| Crystal | Case | Functional | Remark | Harmonic vibrational wavenumber ν̃ [cm^-1] |
|---|---|---|---|---|
| a-SiO₂ with 4.1 surface OH sites per nm² | band of the symmetric C-H stretch of CH3 bonded to N (one mode per cell) at the reacting site after the step O-H* + (O)2Hf(NEtMe)2* → (O)3Hf(NEtMe)* + HNEtMe (earlier: Hf(NEtMe)4 binds at O-H and loses NEtMe as HNEtMe, then the grafted group loses NEtMe as HNEtMe to another O-H), 1.5 nm² cell | DFT (PBEsol) | such values missed their lab check in r2SCAN+rVV10; one small patch, and a learned potential made the glass; the product may have lower forms | 2898 |